First-principles data

crystal & case & functional & remark & result \\
\hline
N$_{2}$H$_{4}$(ads) → NH$_{2}$NH(ads) + H(ads) on Mo(110) at a (CH$_{3}$)$_{3}$CN precoverage of 2.9 nm⁻² & supercell area of 1.75 nm² & harmonic transition-state theory on rev-vdW-DF2 & this method missed its lab check on clean surfaces' barriers; any barrier to entering the layer is left out & log10(s$_{r}$) at 300 °C, with s$_{r}$ the reactive sticking coefficient without blocking by the layer 0.0 \\
elementary step Rh(hfac)(CO)$_{2}$* → Rh(CF$_{3}$C(O)CC(CF$_{3}$)O)(CO)$_{2}$* + H* on Al-precovered Rh(111) (11.4 Al/nm²) & 1.57 nm² cell, hfac: hexafluoroacetylacetonate & harmonic transition-state theory on RPBE//rev-vdW-DF2 & the layer has a lower arrangement that the search missed; the surface itself rearranges; the layer rearranges into a higher form than its reference, and a lower one may exist; the search may have missed a lower arrangement of the layer; may be too fast, as any rise to the separated fragments isn't counted & log10 γ at 300 °C, γ = reaction probability per gas-surface collision 0.0 \\
reaction Ir(MeCp)(cod)* → Ir(cyclo[CCH2CH2CHCHCH2CH2CH])(MeCp)* + H* on Ir(111) precovered with 3.7 N per nm² & 1.61 nm² cell, cod: 1,5-cyclooctadiene & harmonic transition-state theory on r2SCAN+rVV10//rev-vdW-DF2 & the same calculation in rev-vdW-DF2 missed its lab check on clean surfaces' barriers; any barrier to entering the layer is left out & log10(s$_{r}$) at 300 °C, with s$_{r}$ the reactive sticking coefficient without blocking by the layer 0.0 \\
the reaction Ru(cymene)(chd)* → Ru(cyclo[C(C(CH3)2)CHCHC(CH3)CHCH])(chd)* + H* on Ru(0001) precovered with 5.0 O per nm² & 1.59 nm² cell, chd: 1,3-cyclohexadiene, cymene: p-cymene & harmonic transition-state theory on rev-vdW-DF2 & this method missed its lab check on clean surfaces' barriers; any barrier to entering the layer is left out; may be too fast, as any rise to the separated fragments isn't counted & log10(s$_{r}$) at 300 °C, with s$_{r}$ the reactive sticking coefficient without blocking by the layer 0.0 \\
the reaction SiCl4* → SiCl3* + Cl* on Si-terminated Mo3Si(110) precovered with 3.7 N(CH3)2 per nm² & 1.35 nm² cell & harmonic transition-state theory on RPBE//rev-vdW-DF2 & the search may have missed a lower arrangement of the layer; DFT didn't follow the whole path; may be too fast, as any rise to the separated fragments isn't counted & log10(s$_{r}$) at 300 °C, with s$_{r}$ the reactive sticking coefficient without blocking by the layer -28.8 \\
reaction Si$_{3}$H$_{8}$* → SiH$_{3}$SiH$_{2}$* + SiH$_{3}$* on Si-terminated NbSi$_{2}$(10-12) precovered with 3.9 N(CH$_{3}$)$_{2}$ per nm² & supercell area of 1.53 nm² & harmonic transition-state theory on r2SCAN+rVV10//rev-vdW-DF2 & the same calculation in rev-vdW-DF2 missed its lab check on clean surfaces' barriers; the surface itself rearranges; the layer rearranges into a higher form than its reference, and a lower one may exist; any barrier to entering the layer is left out; only an estimate, as no saddle converged & log10(s$_{r}$) at 300 °C, with s$_{r}$ the reactive sticking coefficient without blocking by the layer -8.0 \\
reaction SiH$_{4}$* → SiH$_{3}$* + H* on Si-terminated CoSi$_{2}$(111) precovered with 6.3 CH$_{2}$CHCH$_{2}$ per nm² & supercell area of 1.12 nm² & harmonic transition-state theory on optB88-vdW//rev-vdW-DF2 & the same calculation in rev-vdW-DF2 missed its lab check on clean surfaces' barriers; the barrier may be too high, as the path starts above the reactants' lowest state; the surface itself rearranges; the layer rearranges into a higher form than its reference, and a lower one may exist; the search may have missed a lower arrangement of the layer; the barrier may be too low, as DFT didn't follow the whole path & log10(s$_{r}$) at 300 °C, with s$_{r}$ the reactive sticking coefficient without blocking by the layer -19.2 \\
the reaction ScI3* → ScI2* + I* on Al/Sc-terminated Al3Sc(111) precovered with 16.4 Al per nm² & 1.16 nm² cell & harmonic transition-state theory on optB88-vdW//rev-vdW-DF2 & the same calculation in rev-vdW-DF2 missed its lab check on clean surfaces' barriers; the barrier may be too high, as the path starts above the reactants' lowest state; the saddle has no imaginary mode on a rigid slab; the surface itself rearranges; the saddle is mainly another motion than the bond's breaking; may be too fast, as any rise to the separated fragments isn't counted & log10 γ at 300 °C, γ = reaction probability per gas-surface collision 0.0 \\